Simulation summary

According to HSE06, a Ga dangling bond (backed by two As and one O) near the interface of Al2O3 on Ga-terminated GaAs(001) (0.8 Å into the GaAs from interface 1, the upper cation-terminated (001) face of GaAs against Al2O3, total charge 0, reaction: among the atoms of Ga-H + HF, a step that breaks Ga-H, Al-O, Al-O, O-Al and F-H and forms Ga-O, O-Al, O-Al, Al-F, Al-F, Al-O, Al-O and H-H) (remark: one path at one site in one model; the start was held apart, and is no minimum; not checked against measurements) has an E$_{rel}$ of the initial state (ref. charge-neutral passivated site alone and free HF) of 0.94 eV. According to r²SCAN+rVV10, a near-interface Si dangling bond with two Si and one Ge back-bonds at SiO$_{2}$ on Si-strained Si$_{0.5}$Ge$_{0.5}$(001) (0.8 Å into the Si0.5Ge0.5 from interface 2, total charge 0, reaction: Si-H + HF → Si-F + H2) (remark: one path at one site in one model; the reactants have a lower arrangement; not checked against measurements) has an E$_{rel}$ of the initial state (ref. charge-neutral passivated site alone and free HF) of -0.19 eV. According to r²SCAN+rVV10, a Ga dangling bond (backed by three N) near the interface of HfO2 on GaN(0001) (0.7 Å into the GaN from interface 1, the Ga face, (0001), of GaN against HfO2, total charge 0, reaction: Ga-H + HF → Ga-F + H2) (remark: one path at one site in one model; not checked against measurements) has an E$_{rel}$ of the initial state (ref. charge-neutral passivated site alone and free HF) of -0.35 eV, an E$_{TS}$ − [E(neutral passivated site) + E(HF, gas)] of 0.32 eV, an energy of the reaction end point, taking the isolated charge-neutral passivated site plus HF(g) as zero of -0.82 eV and a reaction energy for infinitely separated reactants and products of -1.14 eV.